Calculated properties

| formula | case | theory | remark | result |
|---|---|---|---|---|
| aq. reaction producing HCl + GeH(OH)<sub>2</sub>(OSiH<sub>3</sub>) from HOCl + GeH(OH)<sub>2</sub>(SiH<sub>3</sub>) | non-ionized species at 1 mol·L⁻¹ in pure water, solvent not modeled explicitly | ωB97M-V/SMD//B3LYP-D4 | checked against only a few measurements | Gibbs energy of reaction at 25 °C -369.7 kJ/mol; electronic energy of reaction -374.8 kJ/mol |
| the aqueous reaction H3PO4 + SiF3(OHf(OH)3) → SiF3(OP(O)(OH)2) + Hf(OH)4 | undissociated molecules at 1 mol/L in pure water, no explicit solvent | r2SCAN-D4/SMD//B3LYP-D4 | checked against only a few measurements | Gibbs energy of reaction at 25 °C 51.1 kJ/mol |
| aq. reaction producing SiF<sub>2</sub>(OH)(OCH<sub>3</sub>) + H<sub>2</sub>SO<sub>4</sub> from SiF<sub>2</sub>(OH)(CH<sub>3</sub>) + S(O)<sub>2</sub>(OH)(OOH) | non-ionized species at 1 mol·L⁻¹ in pure water, solvent not modeled explicitly | DLPNO-CCSD(T)/CBS//B3LYP-D4 plus ωB97M-V/SMD solvation | checked against only a few measurements | Gibbs energy of reaction at 25 °C -346.1 kJ/mol |
| aq. reaction producing SiH<sub>2</sub>(NH<sub>2</sub>)(OSiH<sub>3</sub>) + H<sub>2</sub>O from SiH<sub>2</sub>(NH<sub>2</sub>)(SiH<sub>3</sub>) + H<sub>2</sub>O<sub>2</sub> | non-ionized species at 1 mol·L⁻¹ in pure water, solvent not modeled explicitly | ωB97M-V/SMD//B3LYP-D4 | checked against only a few measurements | Gibbs energy of reaction at 25 °C -534.8 kJ/mol; electronic energy of reaction -551.6 kJ/mol |
| aq. reaction producing Si(CH<sub>3</sub>)<sub>3</sub>(OOH) + SiH<sub>3</sub>(NH<sub>2</sub>) from Si(CH<sub>3</sub>)<sub>3</sub>(NHSiH<sub>3</sub>) + H<sub>2</sub>O<sub>2</sub> | non-ionized species at 1 mol·L⁻¹ in pure water, solvent not modeled explicitly | LC-ωPBE-D3(BJ)/SMD//B3LYP-D4 | checked against only a few measurements | Gibbs energy of reaction at 25 °C -20.1 kJ/mol |
| aq. reaction producing SiH(OH)<sub>3</sub> + H<sub>2</sub> from H<sub>2</sub>O + SiH<sub>2</sub>(OH)<sub>2</sub> | non-ionized species at 1 mol·L⁻¹ in pure water, solvent not modeled explicitly | LC-ωPBE-D3(BJ)/SMD//B3LYP-D4 | checked against only a few measurements | Gibbs energy of reaction at 25 °C -87.0 kJ/mol |
| solution-phase reaction HF + Si(OH)<sub>3</sub>(OSiF(OH)<sub>2</sub>) → SiF(OH)<sub>3</sub> + SiF(OH)<sub>3</sub> (solvent: water) | non-ionized species at 1 mol·L⁻¹ in pure water, solvent not modeled explicitly | r2SCAN-D4/SMD//B3LYP-D4 | checked against only a few measurements; the continuum hydrates HF too weakly | Gibbs energy of reaction at 25 °C -34.7 kJ/mol |
| aq. reaction producing HCl + GeH(SiH<sub>3</sub>)<sub>2</sub>(OSiH<sub>3</sub>) from HOCl + GeH(SiH<sub>3</sub>)<sub>3</sub> | non-ionized species at 1 mol·L⁻¹ in pure water, solvent not modeled explicitly | ωB97M-V/SMD//B3LYP-D4 | checked against only a few measurements | Gibbs energy of reaction at 25 °C -325.8 kJ/mol; electronic energy of reaction -328.2 kJ/mol |
| aq. reaction producing Si(CH<sub>3</sub>)<sub>3</sub>(NH<sub>2</sub>) + SiF<sub>4</sub> from Si(CH<sub>3</sub>)<sub>3</sub>(NHSiF<sub>3</sub>) + HF | non-ionized species at 1 mol·L⁻¹ in pure water, solvent not modeled explicitly | ωB97M-V/SMD//B3LYP-D4 | checked against only a few measurements; the continuum hydrates HF too weakly | Gibbs energy of reaction at 25 °C -30.5 kJ/mol; electronic energy of reaction -21.9 kJ/mol |
| aq. reaction producing SiH<sub>3</sub>(OH) + GeF<sub>2</sub>(OH)<sub>2</sub> from H<sub>2</sub>O + GeF<sub>2</sub>(OH)(OSiH<sub>3</sub>) | non-ionized species at 1 mol·L⁻¹ in pure water, solvent not modeled explicitly | ωB97M-V/SMD//B3LYP-D4 | checked against only a few measurements | Gibbs energy of reaction at 25 °C -6.6 kJ/mol; electronic energy of reaction 7.3 kJ/mol |
| aq. reaction producing NH<sub>3</sub> + ZrF<sub>4</sub> from HF + ZrF<sub>3</sub>(NH<sub>2</sub>) | non-ionized species at 1 mol·L⁻¹ in pure water, solvent not modeled explicitly | r2SCAN-D4/SMD//B3LYP-D4 | checked against only a few measurements; the continuum hydrates HF too weakly | Gibbs energy of reaction at 25 °C -118.5 kJ/mol |
| reaction between H<sub>2</sub>O<sub>2</sub> and In(OH)<sub>2</sub>(NHInF<sub>2</sub>(H<sub>2</sub>O))(H<sub>2</sub>O) in water yielding InF<sub>2</sub>(OOH)(H<sub>2</sub>O) and In(OH)<sub>2</sub>(NH<sub>2</sub>)(H<sub>2</sub>O) | non-ionized species at 1 mol·L⁻¹ in pure water, solvent not modeled explicitly | PBE0-D3(BJ)/SMD//B3LYP-D4 | checked against only a few measurements | Gibbs energy of reaction at 25 °C 30.9 kJ/mol |